Calculated properties

crystal	space group	system	functional	remark	result
alpha-quartz silicon dioxide	-	nearest-neighbor C_{Si}–S_{O} pair, charge state 0	DFT-r2SCAN	-	Bader charge of O (mean over 2 atoms 1.9 Å from the defect's centre) -1.39 e; Bader charge of O (one atom 2.0 Å from the defect's centre) -1.39 e; Bader charge of Si (one atom 2.6 Å from the defect's centre) 3.11 e; Bader charge of Si (one atom 2.9 Å from the defect's centre) 3.23 e; Bader charge of Si (one atom 3.1 Å from the defect's centre) 3.23 e; Bader charge of O (one atom 3.2 Å from the defect's centre) -1.62 e
ordered Hf₀.₅Zr₀.₅O₂	Pc	Ga_{Hf}, polar orthorhombic phase, Hf and Zr in alternate (001) planes, charge 0, spin 1/2, about C1 symmetry, nucleus: Zr with 7 O at 2.01 to 2.36 Å, 2.36 Å from the atom with the most spin	DFT-HSE06	a lower, rearranged state exists; the isotropic part lacks core polarization	axial ⁹¹Zr hyperfine coupling b (A∥ = a + 2b) 0.25 MHz
non-crystalline Zn₂SiO₄	-	reaction Zn-O + H2O → Zn-OH + H-O of one molecule with one Zn-O bond, at one representative 1.9 Å Zn–O bond, attacked Zn coordinated by 4 O, leaving O by 1 Si and 2 Zn at 113° and 119° to that bond	rev-vdW-DF2 on r2SCAN+rVV10 geometries	the same calculation in r2SCAN+rVV10 missed its lab check on reaction energies; a learned potential made the glass; other bonds change too; the search is unsure in glasses with a metal; the attacked bond doesn't fully break; includes a lasting rearrangement of the glass	reaction energy (from the free gas and the empty glass, negative if favourable) 0.62 eV
gaseous MnCpF⁻	-	septet, anion of: (cyclopentadienyl)fluoromanganese	ωB97X-D3(BJ)	a ground state's spin is unsure; the ion may have a lower form	zero-point energy 2.273 eV
a-Si₃N₄ with 4.3 NH₂/nm² and 4.3 NH/nm²	-	surface N atom (bonded to 2 H and Si, and to Ga of the adsorbate; 0.8 Å below the adsorbate-free surface's top heavy atom) beside intact adsorbed GaEt3, adsorbed at an areal density of 0.86/nm²	HSE06 ΔSCF on r2SCAN+rVV10 geometries	its lab check passed, but had no case like this; one small patch, and a learned potential made the glass; the surface is metastable, as it has a lower form	core-level N 1s binding energy (from the vacuum level of the adsorbate-free surface, calibrated to one measured line) 402.97 eV; core-level N 1s binding-energy shift (relative to the substrate's own line) 1.90 eV
an isolated pair of neutral F and Ir atoms	-	lowest electronic state found, spin-unrestricted	scalar-relativistic r2SCAN	-	expectation value of S² (0.2 Å apart) 0.00; expectation value of S² (0.25 Å apart) 0.00; expectation value of S² (0.3 Å apart) 2.01; expectation value of S² (0.35 Å apart) 2.01; expectation value of S² (0.4 Å apart) 2.01; expectation value of S² (0.45 Å apart) 2.01
Au (gold)	-	-	DFT-PBEsol	not checked against measurements	ballistic conductance per area (across the (001) plane) 0.881 ×10¹⁵ S/m²; ballistic conductance per area (across the (110) plane) 0.917 ×10¹⁵ S/m²; ballistic conductance per area (across the (111) plane) 0.854 ×10¹⁵ S/m²; ballistic conductance per area (mean over all planes) 0.896 ×10¹⁵ S/m²
GaN (gallium(III) nitride)	-	nearest-neighbor B_{Ga}–Mg_{Ga} pair, charge -1, C1 symmetry, local vibrational mode: the 7th highest of 8, in a phonon gap	DFT-r2SCAN	its lab check passed, but had no case like this	isotope shift of the harmonic wavenumber (¹⁰B in place of ¹¹B at the defect's B) 4.5 cm-1
the reaction Al(CH3CH(CH2)CH3)3Br* + TiBr3* → Al(CH3CH(CH2)CH3)2Br* + Ti(CH3CH(CH2)CH3)Br3* on Al-terminated Al3Ti(110)	-	-	harmonic transition-state theory on rev-vdW-DF2	this method missed its lab check on barriers; the program warned about an electronic state	log10 of the forward rate constant in s⁻¹ (200 °C, per site at unit coverages) 5.1; log10 of the forward rate constant in s⁻¹ (300 °C, per site at unit coverages) 6.3; log10 of the forward rate constant in s⁻¹ (400 °C, per site at unit coverages) 7.2
the reactant complex of the gas-phase protolysis CuCl + H2O2 → Cu(OOH) + HCl	-	singlet	ωB97X-D3(BJ)	-	entropy at 298 K and 1 bar relative to the separated reactants -129.2 J/(mol K); total Hirshfeld charge on the first reactant's atoms -0.19 e
diamond cubic Si	Fd-3m	Fe on Si's site, charge 0, spin 2, about Cs symmetry, nucleus: Si with 3 Si at 2.34 to 2.35 Å and 1 Fe at 2.39 Å, 2.39 Å from the atom with the most spin	r2SCAN on HSE06 geometries	the isotropic part lacks core polarization	isotropic ²⁹Si hyperfine coupling a -9.01 MHz; axial ²⁹Si hyperfine coupling b (A∥ = a + 2b) -4.19 MHz
low-density amorphous InGaZnO₄ (4.75 g/cm³)	-	In atom (bonded to 5 O; 3.53 Å from the defect) at interstitial H (charge +1; as a hydroxyl; nearest metals In at 2.6 Å, In at 2.6 Å, Ga at 2.8 Å, Zn at 3.4 Å and In at 3.5 Å)	HSE06 on r2SCAN geometries	such values missed their lab check, which had only other elements; a learned potential made the glass	quadrupole coupling C_Q of ¹¹⁵In -335 MHz